Computed values

Task: estimate the DD-r2SCAN result for Ni on Hf's site in monoclinic HfO2 [P21/c] (net spin 1 μB at charge +1 and 2 μB at charge 0) (remark: the same atoms are lower as another defect; the spin is unsure; such values missed their lab check).
Answer: vertical optical emission energy, conduction band to defect, charge +1 before capture 4.50 eV